Formula, Symmetry, Theory, Remark, ΔE_f [eV/atom]
yttrium orthoniobate, "Cmmm, No. 65", r²SCAN, -, -3.29
Cd₃Pt₆CoNi₂, "C2/m, No. 12", GAM, -, -0.10
ordered Sc₀.₂Ga₀.₄Al₀.₄N, "R3m, No. 160", r²SCAN, -, -1.21
V₃AgCu, "I4mm, No. 107", r²SCAN, -, 0.11
NaCeS₂, "R3̄m, No. 166", GGA-PBEsol, -, -1.72
Ta₅MoCN₅, "P3m1, No. 156", r²SCAN, -, -1.02
Ge3Sn3C2, Cm, GGA-PBEsol, -, 0.57
MgNbI₄, "R3̄m, No. 166", DFT-LDA, doubtful: it includes the strain energy of another functional's geometry, -0.94
NaGe2H3O5, P1, HSE, -, -1.20
Hf₄ZrCu, "P4/mmm, No. 123", vdW-DF2, -, -0.06
InGa3SbAs3, Pm, r²SCAN, -, -0.31
NaIn₂SbTe₂, "I4̄m2, No. 119", LAK, -, -0.60